Simulation summary

formula  system  method  remark  result
[1-10](3 3 10) symmetric tilt grain boundary in C11b-type WSi2  -  PBEsol  not checked against measurements  work of separation 3.77 J/m²
w-AlN:Dy with Dy at 33.3% of cation sites  stress-free, one quasi-random Al32Dy16N48 cell, single domain  LDA  the same calculation in r2SCAN+rVV10 missed its lab check  piezoelectric constant d33 18.7 pm/V; piezoelectric constant d31 -8.1 pm/V; piezoelectric constant d15 -5.8 pm/V; piezoelectric constant d33,f of a clamped film (along c) 9.50 pm/V
alpha-Al2O3  substitutional sodium impurity at the aluminum site, in its lowest form at each charge  HSE06  not checked against measurements  relaxation volume (charge -2, Fermi level at the valence band top) 9.9 Å³; relaxation volume (charge -2, Fermi level at the conduction band bottom) -6.5 Å³; slope of the formation energy with tensile biaxial strain in the (001) plane (charge -2, Fermi level at the valence band top) -441 meV/%; slope of the formation energy with tensile strain under uniaxial stress along [100] (charge -2, Fermi level at the valence band top) -154 meV/%
H_i defect in amorphous In-Ga-Zn oxide, cation ratio In:Ga:Zn = 1:3:6  154-atom sample no. 8  HSE06 + transition-state theory with r²SCAN prefactors  a learned potential made the glass; the activation energy is too high, to judge by measurements  log10 of the defect's diffusivity in cm²/s (charge +1, at 100 °C) -17.4; log10 of the defect's diffusivity in cm²/s (charge +1, at 200 °C) -13.9; log10 of the defect's diffusivity in cm²/s (charge +1, at 300 °C) -11.7; log10 of the defect's diffusivity in cm²/s (charge +1, at 400 °C) -10.1
bond-breaking step that turns adsorbed CH2NH2 into adsorbed CH2NH plus hydrogen adatom on Co/Si-terminated CoSi2(110)  -  r²SCAN+rVV10//rev-vdW-DF2  not checked against measurements  reaction energy (each species adsorbed separately) -0.03 eV
amorphous Ga-Zn-O with Ga:Zn = 5:1  O atom (bonded to 3 Ga; 2.36 Å from the defect) at interstitial H (charge -1; as H on metal; nearest metals Ga at 1.6 Å, Ga at 2.4 Å, Ga at 2.9 Å, Ga at 3.0 Å and Zn at 3.1 Å)  r²SCAN  not checked against measurements; a learned potential made the glass; usually not the lowest form at this charge; without the cell's charged background, about 0.2 eV higher per unit of positive charge; with the core hole its sign may differ  initial-state O 1s binding-energy shift (relative to its element's mean in the defect-free film) -0.15 eV; initial-state O 1s binding-energy shift (relative to the same atom without the defect) -0.31 eV
prereaction complex for gas-phase formation of Ta(OOH)F4 and HF from TaF5 and H2O2 by protonolysis  singlet  PBE0-D3(BJ)//ωB97X-D3(BJ)  not checked against measurements  enthalpy at 298 K relative to the separated reactants -73.8 kJ/mol
3R-MoS2  substitutional silicon impurity at the molybdenum site  HSE06  -  distance from the Si atom to its nearest neighbour, S (charge 0) 2.20 Å; displacement of the Si atom from the lattice site (charge 0) 0.47 Å; distance from the Si atom to its nearest neighbour, S (charge -1) 2.28 Å; displacement of the Si atom from the lattice site (charge -1) 0.02 Å; distance from the Si atom to its nearest neighbour, S (charge -2) 2.31 Å; displacement of the Si atom from the lattice site (charge -2) 0.00 Å
α-AlF3(01-12), five-coordinated site  reaction Al* + F* + SiI4(g) → AlI* + SiFI3(g) at a top Al atom (originally bonded to 5 F), 1.92 nm² cell  HSE06-D3(BJ)//r²SCAN+rVV10  not checked against measurements; a state may be metastable  reaction energy of the ligand's uptake 0.58 eV
a free-standing (011) film of 8 cation layers cut from polar orthorhombic (Pca21) Hf0.5Zr0.5O2  polar axis c, Hf and Zr in alternate planes, with 1 × (O replaced by N on the positive face and H⁺ added on the negative face) per 37 Å² cell  HSE06 on r²SCAN+rVV10 geometries  not checked against measurements  surface energy (mean of both faces, relative to the crystal and free NH3 and H2O at 0 K) 1.73 J/m2; energy relative to the bulk monoclinic (P21/c) phase and free NH3 and H2O at 0 K 573.7 meV per cation; energy of the crystal that it was cut from relative to the bulk monoclinic (P21/c) phase 66.5 meV per cation
the aqueous cleavage of the Ge-O bond of GeH3-OH by HF2⁻  3 further explicit waters, etchant at 1 mol/L, associative path  DLPNO-CCSD(T)/CBS//B3LYP-D4 plus ωB97M-V/SMD solvation  this method missed its lab check; the change with temperature is unreliable; rough, as its top isn't a saddle  log10 of the Eyring rate per bond in s⁻¹ (80 °C, 1 mol/L of etchant) 3.2
transition state for the gas-phase silylation reaction AlH(CH3)2 + SiH2Cl2 → AlH(SiHCl2)(CH3) + CH4  singlet path  ωB97X-D3(BJ)  -  magnitude of the imaginary frequency 1353 cm-1; Al-H distance (additional bond between the two reactants) 1.66 Å; Al-H Mayer bond order (additional bond between the two reactants) 0.28; total Hirshfeld charge on the first reactant's atoms 0.06 e